DFT results

Q: What does HSE06 with independent particles, at 589 nm give for Pb₄HfTiO₈ (P4̄b2, tetragonal) (wavelength: 589)?
A: The refractive index n at 589 nm from the HSE06 band structure (below the direct band gap) is 2.27 and the HSE06 birefringence at 589 nm (if below the direct band gap) is 0.017.